{"compound": "AgBiPdSe3", "space_group": "P2_12_12_1, no. 19", "method": "r²SCAN+rVV10", "minimum Pd–Se interatomic distance [Å]": 2.44, "minimum Ag–Se interatomic distance [Å]": 2.60, "minimum Bi–Se interatomic distance [Å]": 2.76}
{"compound": "cubic Ni3B7O13I boracite", "method": "r²SCAN+U", "minimum B–O interatomic distance [Å]": 1.43, "minimum Ni–O interatomic distance [Å]": 2.03, "minimum Ni–I interatomic distance [Å]": 3.01}
{"compound": "ZrTi5Al3", "space_group": "P6_3/mcm, no. 193", "method": "r²SCAN", "minimum Ti–Al interatomic distance [Å]": 2.60, "closest Ti–Ti contact distance [Å]": 2.82, "closest Zr–Zr contact distance [Å]": 2.82}
{"compound": "Zr3Ir2Pd", "space_group": "Cmmm, no. 65", "method": "r²SCAN", "minimum Zr–Ir interatomic distance [Å]": 2.83, "minimum Zr–Pd interatomic distance [Å]": 2.87}
{"compound": "MgRuB", "space_group": "Fddd, no. 70", "method": "r²SCAN", "minimum Ru–B interatomic distance [Å]": 2.13, "minimum Mg–B interatomic distance [Å]": 2.43}
{"compound": "RbNi2S3", "space_group": "R-3m, no. 166", "method": "r²SCAN", "minimum Ni–S interatomic distance [Å]": 2.19, "minimum Rb–Ni interatomic distance [Å]": 3.40}
{"compound": "K3Y2PuO6", "space_group": "C2/m, no. 12", "method": "r²SCAN", "minimum Y–O interatomic distance [Å]": 2.31, "minimum Pu–O interatomic distance [Å]": 2.37, "minimum K–O interatomic distance [Å]": 2.76}
{"compound": "CuTcO4Br", "space_group": "C2/m, no. 12", "method": "r²SCAN+U", "minimum Tc–O interatomic distance [Å]": 1.68, "minimum Cu–O interatomic distance [Å]": 1.93, "minimum Cu–Br interatomic distance [Å]": 2.45}
{"compound": "MnSbF4", "space_group": "I4_1/amd, no. 141", "method": "r²SCAN+U", "minimum Mn–F interatomic distance [Å]": 2.06, "minimum Sb–F interatomic distance [Å]": 2.21}
{"compound": "RbFeBr3", "space_group": "C2/c, no. 15", "method": "r²SCAN+U+rVV10", "minimum Fe–Br interatomic distance [Å]": 2.58, "minimum Rb–Br interatomic distance [Å]": 3.56}
{"compound": "YScNiPt", "space_group": "F-43m, no. 216", "method": "r²SCAN", "minimum Sc–Ni interatomic distance [Å]": 2.89, "minimum Y–Ni interatomic distance [Å]": 2.89, "minimum Y–Pt interatomic distance [Å]": 2.89}
{"compound": "MgCuSi2As4", "space_group": "I-4, no. 82", "method": "r²SCAN", "minimum Si–As interatomic distance [Å]": 2.36, "minimum Cu–As interatomic distance [Å]": 2.40, "minimum Mg–As interatomic distance [Å]": 2.59}
{"compound": "Sr3Si4", "space_group": "Immm, no. 71", "method": "r²SCAN", "closest Si–Si contact distance [Å]": 2.41, "minimum Sr–Si interatomic distance [Å]": 3.24}
{"compound": "V4CuAuC2", "space_group": "P-6m2, no. 187", "method": "r²SCAN", "minimum V–C interatomic distance [Å]": 2.00, "minimum V–Cu interatomic distance [Å]": 2.66, "minimum V–Au interatomic distance [Å]": 2.81}
{"compound": "Mg2Pt3Sb", "space_group": "R-3m", "method": "r²SCAN", "minimum Pt–Sb interatomic distance [Å]": 2.61, "minimum Mg–Pt interatomic distance [Å]": 3.03}
{"compound": "Ba4CaNb3O12", "space_group": "Im-3m, no. 229", "method": "r²SCAN", "minimum Nb–O interatomic distance [Å]": 1.93, "minimum Ca–O interatomic distance [Å]": 2.24, "minimum Ba–O interatomic distance [Å]": 2.94}
{"compound": "Ca3Ni3Si2", "space_group": "Pnma, no. 62", "method": "r²SCAN", "minimum Ni–Si interatomic distance [Å]": 2.25, "minimum Ca–Ni interatomic distance [Å]": 2.79, "minimum Ca–Si interatomic distance [Å]": 2.99}
{"compound": "Y5HfRh6", "space_group": "Immm", "method": "r²SCAN", "minimum Hf–Rh interatomic distance [Å]": 2.80, "minimum Y–Rh interatomic distance [Å]": 2.88}
{"compound": "K8PuO6", "space_group": "R-3, no. 148", "method": "r²SCAN+rVV10", "minimum Pu–O interatomic distance [Å]": 2.11, "minimum K–O interatomic distance [Å]": 2.56}
{"compound": "Ti4AuAlC2", "space_group": "P-6m2, no. 187", "method": "r²SCAN", "minimum Ti–C interatomic distance [Å]": 2.11, "minimum Ti–Au interatomic distance [Å]": 2.86, "minimum Ti–Al interatomic distance [Å]": 2.88}
{"compound": "LiAgCuCl4", "space_group": "Imma, no. 74", "method": "r²SCAN+U", "minimum Cu–Cl interatomic distance [Å]": 2.27, "minimum Li–Cl interatomic distance [Å]": 2.52, "minimum Ag–Cl interatomic distance [Å]": 2.54}
{"compound": "TaCo4Al3", "space_group": "I4/mmm, no. 139", "method": "r²SCAN", "minimum Co–Al interatomic distance [Å]": 2.48, "minimum Ta–Co interatomic distance [Å]": 2.52}
{"compound": "SrTi11O20", "space_group": "P-1, no. 2", "method": "r²SCAN+U", "minimum Ti–O interatomic distance [Å]": 1.84, "minimum Sr–O interatomic distance [Å]": 2.49}
{"compound": "CuGa5S8", "space_group": "C2, no. 5", "method": "r²SCAN", "minimum Ga–S interatomic distance [Å]": 2.24, "minimum Cu–S interatomic distance [Å]": 2.29}